First-principles data

Calculations on Nb2TaSr4LiO12 (space group #139) with MN15 yield a calculated lowest direct band-gap energy E_dir of 6.067 eV.

Calculations on CdPb2SSe2 (space group #107) (+0.8% (001) biaxial strain) with hybrid DFT (HSE06) yield a calculated lowest direct band-gap energy E_dir of 1.418 eV.

With hybrid DFT (HSE06), we obtain for NbLaPb2O6 (space group #12) a calculated lowest direct band-gap energy E_dir of 3.271 eV.

With r2SCAN+D3(BJ)-ATM, we obtain for ScAgSnS4 (space group Imma) a calculated lowest direct band-gap energy E_dir of 0.395 eV.

With DFT (r2SCAN), we obtain for Sr2SnPbO6 (space group C2/m) a calculated lowest direct band-gap energy E_dir of 1.385 eV.

Calculations on ordered IrSnSe0.5S0.5 (space group #7) with DFT (r2SCAN) yield a calculated lowest direct band-gap energy E_dir of 0.991 eV.

With DD-PBE0, we obtain for C5H13Cl3N2Zn (space group #4) (at a pressure of 2 GPa) a calculated lowest direct band-gap energy E_dir of 8.721 eV.

With r2SCAN+D3(BJ), we obtain for Ga7AlTe2Se6 (space group P3m1) (at 4 GPa) a calculated lowest direct band-gap energy E_dir of 1.290 eV.

Calculations on Bi3Ba4LiO12 (space group #229) with hybrid DFT (HSE06) yield a calculated lowest direct band-gap energy E_dir of 2.061 eV and a median photon energy of the optical transitions of 9.019 eV.

Calculations on C6H6INO (space group #4) (at a pressure of 1 GPa) with r2SCAN+D3(BJ) yield a calculated lowest direct band-gap energy E_dir of 3.684 eV.

Calculations on ordered AlTe0.5Se0.5 (space group #187) with PBEsol+D3 yield a calculated lowest direct band-gap energy E_dir of 1.075 eV.

Calculations on HfCs2F4Br2 (space group #12) with DD-RSH-CAM yield a calculated lowest direct band-gap energy E_dir of 8.527 eV.